{"compound": "bare NiAl(110)", "system": "F atom (bonded to 2 Al of the surface; one of 2 alike) of reacted F2 (split into 2 × F (on Al)), coverage 1.08 per nm²", "method": "r2SCAN on r2SCAN+rVV10 geometries", "remark": "other products may be lower", "ground-state q_Bader(F) [e]": -0.93, "Bader charge of F with the core hole (hole charge included) [e]": -0.16, "gain in QTAIM electron population of the adsorbate due to the core hole (exaggerates the charge transfer)": 0.25}
{"compound": "bare Si(100) in the p(2×2) buckled-dimer reconstruction", "system": "F atom (bonded to C; one of 2 alike) of intact adsorbed CF2, at a coverage of 0.85/nm²", "method": "r2SCAN on r2SCAN+rVV10 geometries", "ground-state q_Bader(F) [e]": -0.67, "Bader charge of F with the core hole (hole charge included) [e]": 0.03, "gain in QTAIM electron population of the adsorbate due to the core hole (exaggerates the charge transfer)": 0.48}
{"compound": "amorphous Al2O3 with a surface fluorine density of 7.2 nm⁻²", "system": "surface F atom (bonded to Al, and to Al of the adsorbate; 0.6 Å below the adsorbate-free surface's top heavy atom; one of 2 alike) beside reacted AlMe3 (split into C2H6Al (on F) and CH3 (on Al)), at a coverage of 0.90/nm²", "method": "r2SCAN on r2SCAN+rVV10 geometries", "remark": "one small patch, and a learned potential made the glass; the surface is metastable, as it has a lower form; other products may be lower", "ground-state q_Bader(F) [e]": -0.90, "Bader charge of F with the core hole (hole charge included) [e]": -0.08, "initial-state ΔBE(F 1s) range across like atoms (max − min) [eV]": 0.17}
{"compound": "Ir", "space_group": "Fm-3m", "system": "F in an interstitial site at the coherent twin boundary with (111) twin plane", "method": "DFT (r2SCAN)", "Bader charge on F at the most stable fault site [e]": -0.66, "d_NN(F), lowest-energy fault site [Å]": 2.011, "Bader charge on F in the bulk-like region far from the fault [e]": -0.66, "shortest interatomic distance to F at a site far from the fault [Å]": 2.009, "relaxation volume far from the fault [Å^3]": 14.3}
{"compound": "4H-SiC", "system": "phosphorus-fluorine pair (P(C)–F(C)), 4H polytype, charge +2, on the C site with 4 Si at 1.89 Å, atom: F with 2 Si at 1.80 to 1.82 Å, part of the defect", "method": "DFT (r2SCAN)", "F Bader charge q (ground state) [e]": -0.98}
{"compound": "CaF2", "space_group": "Fm-3m", "system": "fluorine-vacancy pair (F(i)–Vac(Ca)), charge -1, atom: F with 1 F at 1.43 Å and 3 Ca at 2.73 to 2.74 Å, bonded to the defect's own F", "method": "DFT (r2SCAN)", "F Bader charge q (ground state) [e]": -0.13, "shift in the QTAIM atomic charge of F from its value in the defect-free crystal [e]": 0.72}
{"compound": "clean amorphous InGaZnO4 surface", "system": "F atom (in a molecule with no bond to the surface; bonded to Cl; 2.0 Å above the adsorbate-free surface's top heavy atom) of intact adsorbed ClF3, at a coverage of 0.86/nm²", "method": "r2SCAN on r2SCAN+rVV10 geometries", "remark": "one small patch, and a learned potential made the glass; partly dissociated, with a bond stretched by over 18%; at best metastable, as a reacted form is lower; less sure, as electrons probably drifted into a level that the hole pulls down; a charge-transfer final state, so the main line may lie higher", "Bader charge of F with the core hole (hole charge included) [e]": 0.11, "gain in QTAIM electron population of the adsorbate due to the core hole (exaggerates the charge transfer)": 0.51}
{"compound": "diamond-cubic Ge", "space_group": "Fd-3m", "system": "Al on Ge's site next to interstitial F, at the measured lattice, charge -2, atom: F with 1 Al at 1.80 Å, part of the defect", "method": "DFT (r2SCAN)", "F Bader charge q (ground state) [e]": -0.93}
{"compound": "clean Rh(111) surface", "system": "F atom (bonded to Mo; F-Mo 1.85 Å) of intact adsorbed MoF6, at a coverage of 1.01/nm²", "method": "r2SCAN on r2SCAN+rVV10 geometries", "ground-state q_Bader(F) [e]": -0.57, "Bader charge of F with the core hole (hole charge included) [e]": 0.02, "gain in QTAIM electron population of the adsorbate due to the core hole (exaggerates the charge transfer)": 0.70}
{"compound": "α-cristobalite SiO2(101) with 2.4 OSiMe3 and 2.4 OH per nm²", "system": "F atom (in C5H2F6O2; bonded to C; one of 6 alike) of reacted hexafluoroacetylacetone (enol) (turned into C6H5F6O2 (with CH3 from the slab, on Si)), coverage 0.61 per nm²", "method": "r2SCAN on r2SCAN+rVV10 geometries", "remark": "one of several forms of this termination; other products may be lower", "ground-state q_Bader(F) [e]": -0.66, "Bader charge of F with the core hole (hole charge included) [e]": 0.08, "gain in QTAIM electron population of the adsorbate due to the core hole (exaggerates the charge transfer)": 0.10, "initial-state ΔBE(F 1s) range across like atoms (max − min) [eV]": 0.30}
{"compound": "bare RuAl(110)", "system": "F atom (bonded to Ta, and to Al of the surface) of intact adsorbed TaF5, coverage 1.00 per nm²", "method": "r2SCAN on r2SCAN+rVV10 geometries", "ground-state q_Bader(F) [e]": -0.85, "Bader charge of F with the core hole (hole charge included) [e]": -0.10, "gain in QTAIM electron population of the adsorbate due to the core hole (exaggerates the charge transfer)": 0.44}
{"compound": "bare NiSi(010), in the setting Pnma, whose b is the shortest axis", "system": "F atom (bonded to Mo; 4.3 Å above the adsorbate-free surface's top heavy atom; one of 2 alike) of intact adsorbed MoF6, coverage 0.89 per nm²", "method": "r2SCAN on r2SCAN+rVV10 geometries", "remark": "the thin slab distorts; the surface is metastable, as it has a lower form; partly dissociated, with a bond stretched by over 18%; at best metastable, as a reacted form is lower", "ground-state q_Bader(F) [e]": -0.60, "initial-state ΔBE(F 1s) range across like atoms (max − min) [eV]": 0.05}
{"compound": "Ni2Si", "space_group": "Pnma", "system": "V_Ni–F complex, lowest-energy Ni site, F coordinated to 1 Si", "method": "DFT (r2SCAN)", "net Bader charge of fluorine [e]": -0.92, "Bader atomic volume of fluorine [Å^3]": 9.1}
{"compound": "β-Si3N4(0001) with 6.0 NH2 and 6.0 NH per nm²", "system": "F atom (in F5W; bonded to W; F-W 1.92 Å) of the adsorbed product of the step N-H* + WF6 → N-WF5* + HF, coverage 0.67 per nm²", "method": "r2SCAN on r2SCAN+rVV10 geometries", "remark": "the product may have lower forms", "ground-state q_Bader(F) [e]": -0.67}
{"compound": "clean (001) face of HfO2 in the monoclinic phase", "system": "F atom (in F5W; bonded to W; one of 2 alike) of reacted WF6 (split into F5OW (with O from the slab, on Hf) and F (on Hf)), at a coverage of 0.95/nm²", "method": "r2SCAN on r2SCAN+rVV10 geometries", "remark": "the surface is metastable, as it has a lower form; other products may be lower; less sure, as electrons probably drifted into a level that the hole pulls down", "Bader charge of F with the core hole (hole charge included) [e]": 0.07, "gain in QTAIM electron population of the adsorbate due to the core hole (exaggerates the charge transfer)": 0.35}
{"compound": "AlN(10-10), with one F on each top Al and one H on each top N", "system": "surface F atom (bonded to Al; level with the surface's top heavy atom; one of 6 alike)", "method": "r2SCAN on r2SCAN+rVV10 geometries", "ground-state q_Bader(F) [e]": -0.85, "Bader charge of F with the core hole (hole charge included) [e]": 0.00}
{"compound": "Si2N2O", "space_group": "Cmc21", "system": "F on O's site next to a vacancy of O, charge -1, atom: F with 1 Si at 1.77 Å, part of the defect", "method": "DFT (r2SCAN)", "F Bader charge q (ground state) [e]": -0.89}
{"compound": "m-ZrO2", "system": "hydrogen-fluorine pair (H(i)–F(i)), charge 0, atom: F with 3 Zr at 2.14 to 2.42 Å and 6 O at 2.27 to 2.63 Å, part of the defect", "method": "DFT (r2SCAN)", "F Bader charge q (ground state) [e]": -0.80}
{"compound": "bare (100) face of TiN", "system": "F atom (in C4F6; bonded to C; F-C 1.30 Å; one of 2 alike) of reacted octafluorocyclobutane (split into C4F6 (on Ti) and 2 × F (on Ti)), at a coverage of 0.86/nm²", "method": "r2SCAN on r2SCAN+rVV10 geometries", "remark": "other products may be lower; a charge-transfer final state, so the main line may lie higher", "Bader charge of F with the core hole (hole charge included) [e]": -0.01, "gain in QTAIM electron population of the adsorbate due to the core hole (exaggerates the charge transfer)": 0.80}
{"compound": "clean Cu(111) surface", "system": "F atom (bonded to C; F-C 1.35 Å; one of 2 alike) of intact adsorbed hexafluorobutadiene, at a coverage of 1.14/nm²", "method": "r2SCAN on r2SCAN+rVV10 geometries", "ground-state q_Bader(F) [e]": -0.67, "Bader charge of F with the core hole (hole charge included) [e]": 0.01, "gain in QTAIM electron population of the adsorbate due to the core hole (exaggerates the charge transfer)": 0.60}
{"compound": "bixbyite In2O3", "space_group": "Ia-3", "system": "nitrogen-fluorine pair (N(O)–F(O)), charge 0, atom: F with 4 In at 2.24 to 2.53 Å, 4 O at 2.68 to 2.87 Å and 1 N at 2.88 Å, part of the defect", "method": "DFT (r2SCAN)", "F Bader charge q (ground state) [e]": -0.82}
{"compound": "clean Ru(0001) surface", "system": "F atom (in F3S; bonded to S; one of 3 alike) of reacted SF6 (split into F3S (on Ru) and 3 × F (on Ru)), at a coverage of 0.99/nm²", "method": "r2SCAN on r2SCAN+rVV10 geometries", "remark": "other products may be lower", "ground-state q_Bader(F) [e]": -0.67, "Bader charge of F with the core hole (hole charge included) [e]": 0.01, "gain in QTAIM electron population of the adsorbate due to the core hole (exaggerates the charge transfer)": 0.79}
{"compound": "wurtzite GaN", "space_group": "P6_3mc", "system": "magnesium-fluorine pair (Mg(Ga)–F(N)), charge +1, atom: F with 1 Mg at 2.05 Å and 3 Ga at 2.19 to 2.28 Å, part of the defect", "method": "DFT (r2SCAN)", "F Bader charge q (ground state) [e]": -0.85}
{"compound": "single F atom inserted into amorphous WSi2", "system": "1.64, 2.47 and 2.76 Å from nearby silicon atoms, at one cell's lowest-energy site", "method": "DFT (r2SCAN)", "remark": "a most stable site has a host atom moved to another place, and a lower one may have been missed; a learned potential made the glass", "Bader effective charge of F [e]": -0.93, "approximate partial volume of F [Å^3]": 13.4, "largest displacement of any host atom (here Si) [Å]": 1.58}